r2SCAN and r2SCAN+rVV10 gives K₃NbS₄ (space group Pnma) a highest polar longitudinal frequency of 472 cm-1.
r2SCAN and r2SCAN+rVV10 predicts that AuI (space group P42/ncm) has a highest polar longitudinal frequency of 197 cm-1.
r²SCAN predicts that Th3N4 (space group R-3m) has a highest polar longitudinal frequency of 627 cm-1.
r2SCAN and r2SCAN+rVV10 gives PdSeO₃ (palladium selenite) (space group C2/m) a highest polar longitudinal frequency of 830 cm-1.
r2SCAN and r2SCAN+rVV10 predicts that Ba4Se3S (space group Pmmm) has a highest polar longitudinal frequency of 217 cm-1.
r²SCAN gives Sc₄O₄S₃ (space group Amm2) a highest polar longitudinal frequency of 624 cm-1.
r²SCAN predicts that Mg₂RuH₄ (space group Cmcm) has a highest polar longitudinal frequency of 1909 cm-1.
r2SCAN and r2SCAN+rVV10 predicts that Ba₂AlSbSe₅ (space group Cmc2₁) has a highest polar longitudinal frequency of 393 cm-1.
r²SCAN gives Sr₃Ga₃Ge₂NbO₁₄ (space group P321) a highest polar longitudinal frequency of 833 cm-1.
r²SCAN gives NaNdO₂ (space group I4₁/amd) a highest polar longitudinal frequency of 570 cm-1.
r²SCAN gives BaMgTaN3 (space group Cmcm) a highest polar longitudinal frequency of 858 cm-1.
r2SCAN+U and HSE06 gives BaSr₂Mn₂Si₄O₁₄ (space group C2) a highest polar longitudinal frequency of 1086 cm-1.
r2SCAN and r2SCAN+rVV10 gives CaMgTe₂ (space group R3̄m) a highest polar longitudinal frequency of 258 cm-1.
r2SCAN and PBEsol+U predicts that CuAl₂Cr₃Se₈ (space group R3m) has a highest polar longitudinal frequency of 371 cm-1.
r²SCAN gives MgSiF6 (space group R-3) a highest polar longitudinal frequency of 863 cm-1.
r²SCAN gives θ-Al2O3 (space group C2/m) a highest polar longitudinal frequency of 961 cm-1.
r2SCAN+U+rVV10 and HSE06 predicts that C4H20MnN2O10S2 (space group P-1) has a highest polar longitudinal frequency of 3503 cm-1.
r²SCAN predicts that BaAg2SiS4 (space group I222) has a highest polar longitudinal frequency of 536 cm-1.
r2SCAN and r2SCAN+rVV10 gives CaBiCuSe₃ (space group P2₁/m) a highest polar longitudinal frequency of 214 cm-1.
r2SCAN and r2SCAN+rVV10 predicts that BaCaSe₂ (space group R3̄m) has a highest polar longitudinal frequency of 243 cm-1.
r2SCAN and r2SCAN+rVV10 predicts that WMo₃S₈ (space group P6̄m2) has a highest polar longitudinal frequency of 473 cm-1.
r2SCAN and r2SCAN+rVV10 predicts that Ag(C₂H₆N₂S)(CN) (space group P1̄) has a highest polar longitudinal frequency of 3483 cm-1.
r²SCAN gives Sr₃MgSiN₄ (space group Pnna) a highest polar longitudinal frequency of 790 cm-1.
r²SCAN gives Be2SnGeAs4 (space group I-4) a highest polar longitudinal frequency of 546 cm-1.
r²SCAN predicts that La(SeO₄)F (space group C2/m) has a highest polar longitudinal frequency of 994 cm-1.
r2SCAN and r2SCAN+rVV10 predicts that SrCa₃Se₄ (space group Cmmm) has a highest polar longitudinal frequency of 262 cm-1.
r2SCAN and r2SCAN+rVV10 gives Ba₂ZnSbP (space group P2₁/m) a highest polar longitudinal frequency of 370 cm-1.
r²SCAN predicts that BaTeO₄ (barium tellurate) (space group P2₁/c) has a highest polar longitudinal frequency of 780 cm-1.
r2SCAN and HSE06 predicts that Ca₂Cu₃O₅ (space group Cmmm) has a highest polar longitudinal frequency of 712 cm-1.
r2SCAN+U+rVV10 and HSE06 predicts that K₂Ni(CO₃)₂·4H₂O (space group P2₁/c) has a highest polar longitudinal frequency of 3446 cm-1.
r²SCAN predicts that RbNaO (space group P4/nmm) has a highest polar longitudinal frequency of 402 cm-1.
r2SCAN and r2SCAN+rVV10 predicts that CsYHgSe₃ (space group Cmcm) has a highest polar longitudinal frequency of 216 cm-1.